Computed values

At the r2SCAN+rVV10 level, Si3N4(10-10) (β phase, clean surface + 6.8 adsorbed HCl per nm²) (1.32 nm² cell) (remark: a rebuilt layer, which a real surface needn't reach) shows a highest occupied level of the slab's upper half (relative to vacuum) of -6.34 eV and a lowest unoccupied level of the slab's upper half (relative to vacuum) of -1.64 eV. At the r2SCAN+rVV10 level, the clean amorphous HfO2 surface after O-to-S exchange at 0.8 sites per nm² (1.20 nm² cell) (remark: one patch of a glass that a learned potential made) shows a highest occupied level of the slab's upper half (relative to vacuum) of -6.91 eV and a lowest unoccupied level of the slab's upper half (relative to vacuum) of -2.83 eV. According to HSE06//r2SCAN+rVV10, AlN(10-10), bare before modification, with each of 4.3 N per nm² replaced by 3 F (0.93 nm² cell) (remark: a rebuilt layer, which a real surface needn't reach) has a highest occupied level of the slab's upper half (relative to vacuum) of -8.12 eV and a lowest unoccupied level of the slab's upper half (relative to vacuum) of -3.06 eV.